{"formula": "spinel CdFe₂O₄", "case": "r2SCAN+U relaxed structure", "lab value": "band gap 2.3 eV (n-type)", "xc": "G0W0@r2SCAN with spin-orbit coupling", "calculated band gap [eV]": 2.83}